First-principles data

Within r²SCAN+rVV10, a slab model of the orthorhombic Pca21 Hf0.5Zr0.5O2 (101) surface (free-standing, 4 cation layers) (polar c axis, layer-by-layer Hf/Zr ordering, OH⁻ and H⁺ adsorbed on the positive and negative faces respectively, each at 1 per 37 Å²) (remark: not checked against measurements) is found to have a mean bond length of OH bound to 2 cations (at the polarization's positive face) of 2.21 Å and a mean Bader charge of OH bound to 2 cations (at the polarization's positive face) of -0.70 e.